First-principles data

compound	space group	case	functional	paramagnet's largest lasting local moment along one axis by DMFT [μB]	largest instantaneous local moment along one axis by DMFT [μB]
Cu3MoO6	Pa-3	double counting: following, kelvin: 600	r2SCAN+DMFT at 600 K, paramagnetic	0.85	0.94